Relaxed structures from a DFT study of Fe on Ga's site at the Sb core of the 90° Shockley partial in GaSb (F-43m)

They can include metastable forms and reference structures, such as a clean host or a free molecule. Learned potentials proposed many of the starting structures, and made any amorphous part.

The defect in the dipole's cell (FeGa287Sb288, charge -1, net moment 4 μB), relaxed in r2SCAN:
576
Lattice="21.2393 -21.3152 0.0118 23.7565 21.3152 -0.032 0 0 17.3492" pbc="T T T"
Sb 22.12 -18.206 0.012
Ga 24.596 -17.307 0.01
Sb 24.491 -14.651 0.006
Sb 16.973 -14.637 0.01
Ga 19.484 -13.75 0.013
Sb 11.881 -11.094 0.021
Sb 19.444 -11.088 0.009
Ga 21.955 -10.207 0.004
Sb 21.984 -7.547 0.007
Ga 24.494 -6.661 -0.002
Ga 31.95 -6.72 0.013
Ga 9.303 -6.617 0.017
Ga 16.985 -6.646 -0.001
Sb 31.961 -4.06 0.008
Sb 9.212 -3.953 0.018
Sb 24.616 -3.999 0.001
Ga 4.146 -3.1 0.018
Ga 19.66 -3.109 -0.001
Sb 20.014 -0.462 0
Ga 1.227 0.45 0.035
Sb 22.856 3.102 -0.004
Sb 38.348 3.063 0.007
Sb 15.517 3.234 -0.005
Ga 25.38 4.009 -0.004
Ga 40.844 4.018 -0.009
Ga 17.995 4.055 -0.001
Sb 33.096 6.608 0.025
Sb 18.064 6.687 0.003
Sb 25.499 6.667 -0.002
Ga 28.02 7.549 0.003
Ga 35.627 7.526 -0.005
Ga 20.548 7.564 -0.004
Sb 20.572 10.21 0
Sb 28.061 10.213 -0.001
Ga 15.605 11.047 0.026
Ga 23.057 11.108 -0.008
Ga 30.578 11.1 0.013
Sb 23.021 13.764 -0.01
Sb 30.554 13.77 -0.004
Ga 18.06 14.572 -0.008
Ga 25.512 14.657 -0.012
Sb 25.407 17.314 -0.018
Ga 20.398 18.181 -0.016
Sb 3.77 -0.446 0.099
Ga 8.6 0.433 0.077
Ga 33.072 3.915 0.073
Sb 15.595 13.683 0.078
Ga 34.46 -3.27 0.183
Ga 14.95 0.675 0.34
Sb 34.984 -0.688 0.697
Ga 12.661 0.664 1.337
Sb 37.623 -0.659 1.92
Sb 13.229 -3.858 2.002
Sb 11.878 3.155 2.02
Sb 28.192 -14.62 2.15
Sb 30.628 -11.094 2.137
Ga 28.219 -6.68 2.148
Ga 13.173 -6.547 2.093
Ga 15.86 -3.045 2.14
Sb 31.103 -0.501 2.121
Ga 26.284 0.456 2.09
Ga 42.509 0.471 2.141
Ga 7.032 4.058 2.119
Ga 14.289 4.147 2.13
Ga 9.42 7.595 2.092
Ga 24.118 18.195 2.149
Sb 18.387 -18.192 2.179
Ga 20.877 -17.293 2.182
Sb 20.753 -14.641 2.176
Ga 15.656 -13.795 2.18
Ga 23.247 -13.755 2.172
Sb 15.65 -11.106 2.171
Sb 23.204 -11.1 2.169
Ga 33.13 -10.286 2.155
Ga 10.622 -10.16 2.194
Ga 18.176 -10.208 2.18
Ga 25.696 -10.204 2.166
Sb 33.115 -7.662 2.177
Sb 25.719 -7.552 2.166
Sb 10.634 -7.462 2.18
Sb 18.211 -7.535 2.186
Ga 20.741 -6.66 2.177
Sb 5.455 -3.966 2.195
Sb 20.868 -3.996 2.183
Sb 28.305 -4.021 2.16
Ga 38 -3.276 2.168
Ga 30.802 -3.163 2.18
Ga 23.398 -3.098 2.165
Ga 7.963 -3.018 2.23
Sb 16.415 -0.431 2.241
Sb 23.732 -0.447 2.15
Ga 18.907 0.445 2.201
Ga 5.083 0.459 2.249
Sb 4.596 3.102 2.168
Sb 19.149 3.101 2.171
Sb 26.637 3.105 2.152
Ga 36.93 3.858 2.169
Ga 21.646 3.999 2.168
Ga 29.207 3.97 2.163
Sb 29.294 6.645 2.164
Sb 36.883 6.569 2.157
Sb 21.763 6.655 2.166
Sb 14.352 6.756 2.165
Ga 31.839 7.508 2.207
Ga 16.846 7.56 2.174
Ga 24.26 7.562 2.166
Sb 16.854 10.19 2.188
Sb 24.303 10.221 2.165
Sb 31.867 10.204 2.179
Ga 19.329 11.085 2.171
Ga 26.807 11.118 2.165
Sb 19.297 13.732 2.174
Sb 26.786 13.78 2.161
Ga 21.767 14.635 2.164
Ga 29.294 14.685 2.167
Sb 21.651 17.288 2.151
Sb 23.772 20.853 2.159
Ga 35.59 -6.82 2.282
Sb 34.285 3.008 2.293
Sb 35.556 -4.187 2.376
Sb 7.675 -0.356 2.414
Ga 33.549 0.439 2.614
Sb 12.67 -0.378 3.869
Ga 12.081 -2.972 4.225
Sb 41.224 -0.466 4.246
Ga 29.874 0.444 4.242
Ga 38.648 0.447 4.203
Ga 10.674 4.109 4.219
Sb 10.656 6.737 4.247
Sb 22.128 -18.202 4.35
Sb 16.969 -14.652 4.343
Sb 24.484 -14.654 4.342
Ga 19.482 -13.762 4.343
Ga 26.963 -13.764 4.334
Sb 19.448 -11.101 4.341
Sb 26.91 -11.12 4.333
Ga 29.394 -10.252 4.316
Ga 14.393 -10.158 4.329
Ga 21.958 -10.217 4.338
Sb 21.991 -7.558 4.337
Sb 29.381 -7.619 4.327
Sb 14.409 -7.463 4.302
Ga 31.883 -6.853 4.336
Ga 24.496 -6.661 4.333
Sb 31.878 -4.235 4.332
Sb 24.613 -4.004 4.33
Ga 19.624 -3.086 4.347
Ga 27.12 -3.113 4.327
Sb 27.385 -0.457 4.302
Ga 1.247 0.46 4.328
Sb 15.438 3.096 4.273
Sb 22.87 3.103 4.333
Sb 38.316 3.093 4.321
Sb 8.206 3.228 4.322
Ga 17.924 3.982 4.333
Ga 25.396 4.005 4.324
Ga 40.84 4.003 4.308
Sb 18.036 6.635 4.34
Sb 25.515 6.671 4.328
Ga 20.524 7.53 4.333
Ga 35.627 7.508 4.336
Ga 13.13 7.598 4.333
Ga 28.037 7.565 4.327
Sb 13.119 10.218 4.336
Sb 20.56 10.182 4.333
Sb 28.086 10.238 4.328
Ga 23.045 11.091 4.335
Ga 30.609 11.148 4.338
Sb 23.014 13.748 4.332
Sb 30.62 13.836 4.329
Ga 18.054 14.592 4.35
Ga 25.502 14.642 4.328
Sb 25.385 17.298 4.319
Ga 20.406 18.197 4.315
Ga 24.605 -17.303 4.35
Sb 11.88 -11.106 4.355
Ga 16.956 -6.607 4.351
Ga 9.387 -6.495 4.358
Sb 39.214 -4.075 4.364
Sb 17.048 -3.935 4.362
Sb 9.413 -3.786 4.359
Ga 4.113 -3.115 4.351
Sb 3.756 -0.456 4.351
Sb 19.993 -0.44 4.422
Ga 15.156 0.426 4.39
Ga 22.544 0.452 4.358
Sb 30.433 3.062 4.359
Sb 33.09 6.594 4.407
Ga 15.619 11.03 4.366
Sb 15.605 13.657 4.413
Ga 34.289 -3.296 4.545
Ga 33.055 3.896 4.469
Ga 8.79 0.662 4.689
Sb 33.799 -0.7 5.07
Ga 11.072 0.652 5.691
Sb 31.148 -0.675 6.264
Sb 37.66 -0.509 6.436
Ga 42.489 0.454 6.421
Sb 11.819 3.14 6.368
Ga 9.431 7.578 6.438
Sb 18.359 -18.205 6.514
Ga 20.857 -17.308 6.517
Sb 20.74 -14.652 6.516
Sb 28.19 -14.611 6.519
Ga 23.237 -13.768 6.514
Ga 15.703 -13.743 6.51
Sb 15.673 -11.072 6.493
Sb 23.192 -11.112 6.511
Sb 30.631 -11.102 6.485
Ga 33.121 -10.254 6.516
Ga 10.622 -10.166 6.523
Ga 18.196 -10.197 6.506
Ga 25.684 -10.221 6.502
Sb 25.699 -7.571 6.505
Sb 33.106 -7.629 6.525
Sb 10.633 -7.469 6.523
Sb 18.228 -7.535 6.5
Ga 20.753 -6.659 6.502
Ga 28.197 -6.717 6.506
Ga 13.169 -6.551 6.493
Sb 28.256 -4.072 6.504
Sb 5.428 -4.001 6.51
Sb 20.882 -4.001 6.5
Sb 13.217 -3.86 6.482
Ga 30.749 -3.28 6.491
Ga 37.956 -3.176 6.512
Ga 23.411 -3.104 6.503
Ga 7.922 -3.047 6.507
Sb 23.756 -0.455 6.515
Ga 26.265 0.474 6.495
Sb 4.596 3.115 6.509
Sb 19.125 3.09 6.507
Sb 26.618 3.12 6.504
Ga 14.306 3.999 6.458
Ga 21.637 3.986 6.498
Ga 29.168 4.007 6.497
Ga 37.037 3.987 6.528
Ga 7.043 4.07 6.519
Sb 14.331 6.646 6.479
Sb 21.756 6.647 6.502
Sb 29.279 6.671 6.506
Sb 36.949 6.656 6.503
Ga 16.816 7.523 6.509
Ga 24.259 7.546 6.497
Ga 31.816 7.547 6.542
Sb 16.842 10.163 6.532
Sb 24.3 10.206 6.5
Sb 31.858 10.228 6.516
Ga 19.324 11.055 6.502
Ga 26.804 11.098 6.498
Sb 19.301 13.701 6.502
Sb 26.775 13.759 6.494
Ga 21.762 14.641 6.498
Ga 29.279 14.655 6.492
Sb 21.654 17.3 6.489
Ga 24.125 18.206 6.488
Sb 23.799 20.869 6.464
Ga 35.593 -6.81 6.585
Ga 15.813 -3.005 6.554
Sb 7.335 -0.432 6.612
Ga 18.678 0.449 6.582
Ga 4.855 0.454 6.558
Sb 34.518 3.059 6.638
Sb 35.561 -4.178 6.655
Sb 16.074 -0.346 6.738
Ga 35.232 0.483 6.954
Sb 11.072 -0.41 8.201
Ga 30.14 0.449 8.548
Sb 14.445 -7.514 8.639
Ga 11.712 -3.002 8.552
Sb 27.555 -0.461 8.596
Sb 41.382 -0.469 8.627
Ga 38.897 0.431 8.556
Sb 30.472 3.093 8.637
Ga 10.687 4.089 8.556
Sb 10.647 6.714 8.606
Ga 13.134 7.55 8.642
Sb 13.124 10.171 8.649
Sb 22.119 -18.207 8.687
Ga 24.595 -17.308 8.685
Sb 24.49 -14.652 8.681
Sb 16.972 -14.638 8.685
Ga 19.483 -13.751 8.687
Ga 26.957 -13.716 8.676
Sb 11.881 -11.094 8.695
Sb 19.443 -11.088 8.682
Sb 26.925 -11.076 8.673
Ga 14.405 -10.192 8.668
Ga 21.953 -10.208 8.679
Ga 29.419 -10.203 8.659
Sb 29.433 -7.56 8.675
Sb 21.98 -7.548 8.677
Ga 24.488 -6.661 8.674
Ga 31.943 -6.727 8.703
Ga 9.303 -6.618 8.692
Ga 16.984 -6.646 8.674
Sb 31.959 -4.066 8.703
Sb 39.204 -4.106 8.656
Sb 9.212 -3.954 8.693
Sb 17.107 -3.985 8.668
Sb 24.615 -3.999 8.676
Ga 4.146 -3.101 8.693
Ga 19.66 -3.109 8.675
Ga 27.131 -3.106 8.677
Sb 20.014 -0.462 8.676
Ga 1.226 0.449 8.71
Ga 22.528 0.454 8.659
Sb 8.269 3.108 8.657
Sb 22.855 3.102 8.672
Sb 38.347 3.061 8.681
Sb 15.517 3.233 8.673
Ga 33.072 3.911 8.746
Ga 25.38 4.009 8.672
Ga 40.843 4.016 8.665
Ga 17.995 4.055 8.675
Sb 33.096 6.606 8.699
Sb 18.064 6.687 8.68
Sb 25.499 6.667 8.673
Ga 28.021 7.549 8.678
Ga 35.626 7.525 8.669
Ga 20.548 7.564 8.672
Sb 20.572 10.21 8.678
Sb 28.061 10.213 8.674
Ga 15.603 11.044 8.697
Ga 23.057 11.108 8.668
Ga 30.579 11.1 8.688
Sb 15.58 13.68 8.748
Sb 23.021 13.764 8.667
Sb 30.555 13.769 8.671
Ga 18.049 14.568 8.66
Ga 25.512 14.657 8.664
Sb 25.407 17.314 8.657
Ga 20.397 18.179 8.659
Sb 3.77 -0.446 8.774
Ga 8.6 0.432 8.751
Ga 34.457 -3.275 8.875
Ga 14.95 0.675 9.016
Sb 34.98 -0.69 9.377
Ga 12.66 0.665 10.012
Sb 37.621 -0.665 10.595
Sb 13.229 -3.858 10.677
Sb 11.878 3.155 10.696
Sb 28.192 -14.621 10.826
Ga 23.244 -13.757 10.847
Sb 15.651 -11.106 10.846
Sb 23.2 -11.103 10.842
Sb 30.631 -11.092 10.823
Ga 33.131 -10.256 10.809
Ga 25.689 -10.205 10.845
Sb 25.709 -7.555 10.835
Ga 13.174 -6.547 10.769
Sb 28.314 -4.033 10.838
Ga 37.989 -3.284 10.844
Ga 23.399 -3.099 10.843
Ga 15.861 -3.045 10.816
Sb 31.107 -0.502 10.797
Sb 23.733 -0.448 10.826
Ga 26.286 0.455 10.77
Ga 42.507 0.469 10.816
Sb 4.595 3.101 10.843
Sb 19.149 3.101 10.847
Sb 26.638 3.104 10.827
Ga 36.93 3.86 10.843
Ga 21.645 4 10.844
Ga 29.208 3.967 10.837
Ga 7.031 4.057 10.794
Ga 14.287 4.151 10.806
Sb 29.295 6.643 10.838
Sb 36.884 6.57 10.831
Sb 21.762 6.655 10.842
Sb 14.348 6.759 10.843
Ga 9.418 7.601 10.768
Ga 16.842 7.564 10.849
Ga 24.259 7.562 10.841
Sb 24.302 10.221 10.841
Ga 19.323 11.087 10.845
Ga 26.806 11.117 10.84
Sb 19.285 13.733 10.847
Sb 26.786 13.78 10.836
Ga 21.757 14.634 10.837
Ga 29.294 14.685 10.842
Sb 21.649 17.287 10.826
Ga 24.116 18.193 10.823
Sb 23.77 20.852 10.833
Sb 18.385 -18.194 10.854
Ga 20.876 -17.294 10.857
Sb 20.751 -14.642 10.851
Ga 15.656 -13.794 10.854
Ga 10.622 -10.16 10.868
Ga 18.176 -10.208 10.854
Sb 33.075 -7.647 10.878
Sb 10.635 -7.462 10.855
Sb 18.212 -7.535 10.861
Ga 35.552 -6.834 10.948
Ga 20.742 -6.66 10.852
Ga 28.209 -6.697 10.858
Sb 5.455 -3.966 10.87
Sb 20.869 -3.997 10.858
Ga 30.812 -3.165 10.892
Ga 7.963 -3.018 10.905
Sb 16.415 -0.43 10.918
Ga 18.907 0.445 10.877
Ga 5.083 0.459 10.924
Ga 31.839 7.507 10.881
Sb 16.847 10.195 10.865
Sb 31.867 10.203 10.854
Sb 34.287 3.01 10.967
Sb 35.55 -4.197 11.063
Sb 7.675 -0.356 11.089
Ga 33.548 0.443 11.296
Sb 12.67 -0.378 12.545
Ga 12.081 -2.972 12.9
Sb 41.222 -0.466 12.921
Ga 29.878 0.443 12.919
Ga 38.645 0.447 12.877
Sb 15.436 3.101 12.95
Ga 10.673 4.115 12.894
Sb 10.655 6.741 12.922
Sb 22.126 -18.206 13.024
Ga 24.601 -17.307 13.025
Sb 16.969 -14.652 13.017
Sb 24.479 -14.66 13.016
Ga 19.482 -13.762 13.017
Ga 26.955 -13.77 13.008
Sb 11.881 -11.105 13.029
Sb 19.447 -11.101 13.015
Sb 26.904 -11.13 13.005
Ga 14.394 -10.157 13.004
Ga 21.957 -10.217 13.013
Ga 29.37 -10.219 12.984
Sb 21.991 -7.558 13.012
Sb 29.434 -7.604 12.994
Sb 14.411 -7.463 12.977
Fe 31.892 -6.864 13.022
Ga 24.497 -6.665 13.008
Ga 16.958 -6.608 13.027
Ga 9.388 -6.496 13.033
Sb 31.879 -4.301 13.002
Sb 39.211 -4.076 13.038
Sb 24.617 -4.007 13.005
Sb 17.049 -3.935 13.037
Sb 9.413 -3.786 13.034
Ga 4.112 -3.115 13.026
Ga 19.625 -3.087 13.022
Ga 27.127 -3.12 13.001
Sb 3.756 -0.456 13.026
Sb 27.39 -0.461 12.977
Ga 1.246 0.457 13.003
Ga 22.545 0.451 13.033
Sb 22.87 3.103 13.008
Sb 30.435 3.062 13.034
Sb 38.316 3.094 12.995
Sb 8.207 3.23 12.997
Ga 17.922 3.985 13.008
Ga 25.397 4.005 12.999
Ga 40.839 4.003 12.982
Sb 18.033 6.639 13.015
Sb 25.515 6.67 13.002
Ga 20.521 7.532 13.008
Ga 35.628 7.509 13.011
Ga 13.125 7.618 13.008
Ga 28.037 7.563 13.002
Sb 13.103 10.238 13.006
Sb 20.556 10.184 13.008
Sb 28.087 10.237 13.002
Ga 15.605 11.04 13.04
Ga 23.041 11.092 13.009
Ga 30.609 11.147 13.012
Sb 23.009 13.748 13.005
Sb 30.62 13.836 13.003
Ga 18.035 14.59 13.023
Ga 25.498 14.642 13.001
Sb 25.384 17.298 12.994
Ga 20.402 18.196 12.99
Sb 19.994 -0.441 13.097
Ga 15.155 0.43 13.065
Ga 33.056 3.897 13.143
Sb 33.091 6.595 13.082
Sb 15.584 13.665 13.088
Ga 34.252 -3.293 13.221
Ga 8.79 0.664 13.364
Sb 33.803 -0.691 13.751
Ga 11.073 0.654 14.366
Sb 31.154 -0.671 14.942
Sb 11.818 3.143 15.042
Sb 30.633 -11.088 15.143
Ga 28.203 -6.729 15.143
Ga 30.764 -3.278 15.124
Sb 37.66 -0.506 15.112
Ga 42.489 0.454 15.094
Ga 14.304 4.009 15.134
Ga 9.43 7.593 15.11
Sb 23.798 20.868 15.139
Sb 18.358 -18.206 15.188
Ga 20.856 -17.309 15.191
Sb 20.739 -14.652 15.191
Sb 28.192 -14.609 15.192
Ga 23.236 -13.768 15.188
Ga 15.704 -13.741 15.185
Sb 15.675 -11.071 15.169
Sb 23.191 -11.113 15.186
Ga 10.622 -10.165 15.198
Ga 18.197 -10.197 15.182
Ga 25.682 -10.221 15.17
Ga 33.118 -10.213 15.195
Sb 25.701 -7.573 15.18
Sb 33.094 -7.594 15.18
Sb 10.634 -7.469 15.197
Sb 18.231 -7.535 15.177
Ga 20.757 -6.66 15.179
Ga 13.17 -6.551 15.167
Sb 28.269 -4.079 15.174
Sb 5.428 -4.001 15.184
Sb 20.883 -4.002 15.175
Sb 13.218 -3.86 15.156
Ga 37.949 -3.174 15.184
Ga 23.413 -3.106 15.175
Ga 7.923 -3.046 15.181
Ga 15.813 -3.005 15.229
Sb 23.758 -0.456 15.189
Ga 4.855 0.454 15.232
Ga 26.268 0.473 15.167
Sb 4.597 3.116 15.184
Sb 19.125 3.091 15.181
Sb 26.62 3.119 15.178
Ga 21.637 3.986 15.172
Ga 29.17 4.006 15.172
Ga 37.039 3.991 15.203
Ga 7.044 4.072 15.193
Sb 21.756 6.647 15.175
Sb 14.326 6.657 15.153
Sb 29.28 6.671 15.181
Sb 36.951 6.66 15.177
Ga 16.812 7.528 15.183
Ga 24.258 7.546 15.171
Ga 31.816 7.547 15.217
Sb 16.836 10.169 15.204
Sb 24.299 10.206 15.173
Sb 31.859 10.228 15.19
Ga 19.318 11.057 15.177
Ga 26.803 11.097 15.172
Sb 19.294 13.703 15.174
Sb 26.774 13.759 15.167
Ga 21.756 14.641 15.171
Ga 29.279 14.655 15.166
Sb 21.653 17.3 15.163
Ga 24.123 18.205 15.162
Ga 35.578 -6.82 15.282
Sb 35.558 -4.18 15.317
Sb 7.335 -0.431 15.287
Ga 18.679 0.45 15.256
Sb 34.52 3.068 15.316
Sb 16.074 -0.346 15.412
Ga 35.234 0.495 15.627
Sb 11.072 -0.409 16.876
Ga 11.711 -3.001 17.226
Ga 38.9 0.434 17.228
Ga 30.144 0.452 17.215
Ga 10.687 4.093 17.23
Ga 26.958 -13.714 17.347
Sb 26.926 -11.074 17.343
Ga 14.405 -10.192 17.342
Ga 29.42 -10.2 17.316
Sb 29.44 -7.556 17.331
Sb 14.445 -7.514 17.314
Sb 39.204 -4.103 17.328
Sb 17.107 -3.985 17.342
Ga 27.132 -3.107 17.333
Sb 27.558 -0.461 17.269
Sb 41.384 -0.468 17.302
Ga 22.528 0.454 17.331
Sb 8.27 3.11 17.331
Sb 30.472 3.096 17.315
Sb 10.647 6.718 17.276
Ga 13.132 7.561 17.32
Sb 13.121 10.185 17.323
